Computed values

monoclinic Ru(NH3)4(HSO3)2 (P21/c) | r2SCAN+rVV10 | average net Bader charge per Ru atom 0.95 e | average net Bader charge per O atom -1.35 e | average net Bader charge per N atom -1.13 e | average net Bader charge per H atom 0.46 e | average net Bader charge per S atom 2.60 e
LaCuAsP (Imm2) | r²SCAN | worst-axis ρ0λ 43.2 ×10⁻¹⁶ Ω m²
orthorhombic Pd3CuAg2 (Cmmm) | r²SCAN | average net Bader charge per Pd atom -0.17 e | average net Bader charge per Cu atom 0.27 e | average net Bader charge per Ag atom 0.12 e
monoclinic Ba2AcSbO6 (C2/m) | r2SCAN shifted to the HSE06 gap | n (λ = 589 nm, E at 23° to a) 1.96 | refractive index at 589 nm nearly normal to the ac plane 1.96 | refractive index at 589 nm at 14° to the c axis 1.98
orthorhombic CaPd3Ga5 (Cmcm) | r²SCAN | worst-axis ρ0λ 38.2 ×10⁻¹⁶ Ω m²
monoclinic Pr3Al4AmO12 (C2) | r²SCAN | electron effective mass 8.80 m_0
orthorhombic K2BeF4 (Pnma) | r²SCAN | rigidity modulus 18.8 GPa | Young's modulus 48.0 GPa | Poisson's ratio σ 0.28 | D_calc 2.70 g/cm3 | bulk modulus 35.4 GPa | universal anisotropy factor AU 0.21
C6H10CdCl4N2 (P21/c) | r2SCAN+rVV10 | ∂Eg/∂p 22.4 meV/GPa | theoretical volume deformation potential of the band gap aV -0.55 eV | theoretical derivative of the smallest direct gap with respect to ln V -0.55 eV | bulk modulus 24.5 GPa
orthorhombic Cs3KPb4 (Cmcm) | r²SCAN | dNN(Pb–Pb) 3.07 Å | closest K–Pb contact distance 3.54 Å | closest Cs–Pb contact distance 3.87 Å
cubic Ca2P (Fm-3m) | r2SCAN+rVV10 | intensity reflection coefficient at 450 nm 20 % | intensity reflection coefficient at 550 nm 18 % | intensity reflection coefficient at 633 nm 21 % | intensity reflection coefficient at 650 nm 22 %
rhombohedral YNb3(PO4)6 (R3) | r²SCAN | stiffness matrix element C11 124 GPa | stiffness matrix element C12 30.3 GPa | stiffness matrix element C13 40.1 GPa | stiffness matrix element C33 62.2 GPa | stiffness matrix element C44 48.1 GPa | stiffness matrix element C14 -13.6 GPa
triclinic C10H8CoN6O4S2 (P-1) | r2SCAN+rVV10 | stiffness matrix element C11 32.5 GPa | stiffness matrix element C12 17.7 GPa | stiffness matrix element C13 14.7 GPa | stiffness matrix element C22 32.2 GPa | stiffness matrix element C23 13.1 GPa | stiffness matrix element C33 42.0 GPa
tetragonal TaRhAl2 (P4/mmm) | r²SCAN | average net Bader charge per Ta atom -0.28 e | average net Bader charge per Rh atom -2.46 e | average net Bader charge per Al atom 1.37 e
orthorhombic Sc3As2 (Pnma) | r²SCAN | mean Bader atomic volume of scandium 13.4 Å³ | mean Bader atomic volume of arsenic 31.1 Å³
tetragonal La2Y4Sb3N2 (I4/mmm) | r2SCAN+rVV10 | number of 5d electrons per lanthanum atom in filled states 2.0 | barycentre of the filled part of the La 5d band referenced to the Fermi energy -2.58 eV | number of 4f electrons per lanthanum atom in filled states 0.2 | barycentre of the filled part of the La 4f band referenced to the Fermi energy -2.30 eV | number of 4d electrons per yttrium atom in filled states 1.8 | barycentre of the filled part of the Y 4d band referenced to the Fermi energy -2.91 eV
PrHIBr (P-3m1) | r2SCAN+rVV10 | E_f -1.60 eV per atom